{"formula": "Al4Ga4N5As3", "sg": "Cm", "case": "neutral Va_Ga center (next to 2 N), 32-atom cell, μ_i = μ_i(pure element)", "xc": "PET-OMAD-S (machine-learned potential)", "formation energy [eV]": 0.69}
{"formula": "Hf2CSb", "sg": "P6_3/mmc", "case": "neutral Hf_Sb center, 32-atom cell, μ_i = μ_i(pure element)", "xc": "SevenNet-0 (machine-learned potential)", "formation energy [eV]": 1.46}
{"formula": "In3AuPd12", "sg": "P4/mmm", "case": "neutral Va_Pd center (site 5 of 5), 32-atom cell, μ_i = μ_i(pure element)", "xc": "r²SCAN+SOC", "remark": "doubtful: it includes the strain energy of another functional's geometry", "formation energy [eV]": 1.09}
{"formula": "Ge5Si7C4", "sg": "P1", "case": "neutral Va_Ge center (site 4 of 5), 32-atom cell, μ_i = μ_i(pure element)", "xc": "BEEF-vdW", "remark": "doubtful: it includes the strain energy of another functional's geometry", "formation energy [eV]": -0.45}
{"formula": "CuCoNiO4", "sg": "Imma", "case": "neutral Ni-on-Co antisite, 28-atom cell, from the pure elements", "xc": "DFT-r2SCAN", "remark": "doubtful: the reference from which the result counts may be unsound", "formation energy [eV]": 0.65}
{"formula": "LiFeW2O8", "sg": "C2/c", "case": "neutral W vacancy, 48-atom cell, from the pure elements", "xc": "r²SCAN+rVV10", "remark": "not the ground state; doubtful: it includes the strain energy of another functional's geometry", "formation energy [eV]": 14.54}
{"formula": "BaRhBiO6", "sg": "P312", "case": "neutral Rh interstitial, 27-atom cell, from the pure elements", "xc": "DFT-HSE06", "remark": "doubtful: it includes the strain energy of another functional's geometry", "formation energy [eV]": -3.96}
{"formula": "Ga4ZnMgO8", "sg": "R3m", "case": "neutral Zn_Mg center, 56-atom cell, μ_i = μ_i(pure element)", "xc": "PET-OMat-S (machine-learned potential)", "formation energy [eV]": 2.94}
{"formula": "Sr3Nb4O12", "sg": "Im-3", "case": "neutral Sr vacancy, 38-atom cell, from the pure elements", "xc": "DFT-PBEsol", "remark": "doubtful", "formation energy [eV]": 3.79}
{"formula": "LiBa2PtO6", "sg": "Fm-3m", "case": "neutral Ba vacancy, 40-atom cell, from the pure elements", "xc": "PET-MAD-S 1.6 (machine-learned potential)", "formation energy [eV]": 9.86}
{"formula": "Ga4ZnMg3", "sg": "P-1", "case": "neutral Ga_Zn center, 32-atom cell, μ_i = μ_i(pure element)", "xc": "PET-MAD-S 1.6 (machine-learned potential)", "formation energy [eV]": -0.18}
{"formula": "Bi3Y4", "sg": "I-43d", "case": "neutral Bi_Y center, Y-rich environment, 28 atoms per supercell", "xc": "DFT (LDA)", "remark": "doubtful: it includes the strain energy of another functional's geometry", "formation energy [eV]": 3.47}
{"formula": "L21 Fe2ZrSi", "case": "neutral Fe_Si center, 32-atom cell, μ_i = μ_i(pure element)", "xc": "DFT-r2SCAN", "formation energy [eV]": 2.43}
{"formula": "LuLa3O6", "sg": "R-3", "case": "neutral La_Lu center (site 1 of 2), 40-atom cell, μ_i = μ_i(pure element)", "xc": "SevenNet-l3i5 (machine-learned potential)", "formation energy [eV]": 0.67}
{"formula": "Al2GaAu3", "sg": "P2_1/m", "case": "neutral Al_i center, 24-atom cell, μ_i = μ_i(pure element)", "xc": "rMS-RPBEl", "remark": "doubtful: it includes the strain energy of another functional's geometry", "formation energy [eV]": 1.22}
{"formula": "Nb5Ta2", "sg": "I4/mmm", "case": "neutral Va_Ta center, Nb-rich environment, 35 atoms per supercell", "xc": "DFT-PBEsol", "formation energy [eV]": 3.12}
{"formula": "Ni2CoMgC", "sg": "P4/mmm", "case": "neutral Va_Ni center, 30-atom cell, μ_i = μ_i(pure element)", "xc": "DFT (LDA)", "remark": "doubtful: it includes the strain energy of another functional's geometry", "formation energy [eV]": 1.00}
{"formula": "Mo3V4Ti", "sg": "P4/mmm", "case": "neutral Va_Ti center, 32-atom cell, μ_i = μ_i(pure element)", "xc": "DFT-r2SCAN", "formation energy [eV]": 2.90}
{"formula": "Ta2NbTi2C5", "sg": "R-3m", "case": "neutral Va_Ta center, 40-atom cell, μ_i = μ_i(pure element)", "xc": "PET-MAD-S 1.6 (machine-learned potential)", "formation energy [eV]": 5.64}
{"formula": "ZrCo2Zn", "sg": "Fm-3m", "case": "neutral Co-on-Zr antisite, 32-atom cell, from the pure elements", "xc": "MACE-MPA-0 (machine-learned potential)", "formation energy [eV]": 1.58}
{"formula": "ZnCu8La3", "sg": "P3m1", "case": "neutral Va_La center (next to 12 Cu and 4 La), 36-atom cell, μ_i = μ_i(pure element)", "xc": "PET-OMAD-S (machine-learned potential)", "formation energy [eV]": 1.38}
{"formula": "GaInSTe", "sg": "P-6m2", "case": "neutral Te_S center, 32-atom cell, μ_i = μ_i(pure element)", "xc": "DFT-PBEsol", "remark": "doubtful: it includes the strain energy of another functional's geometry", "formation energy [eV]": 0.33}
{"formula": "Hf2CN", "sg": "R3m", "case": "neutral N_C center, 28-atom cell, μ_i = μ_i(pure element)", "xc": "PET-MAD-S 1.6 (machine-learned potential)", "formation energy [eV]": -2.08}
{"formula": "AlGaB2P4", "sg": "Cm", "case": "neutral P_Ga center, 32-atom cell, μ_i = μ_i(pure element)", "xc": "DFT-PBEsol", "formation energy [eV]": 1.71}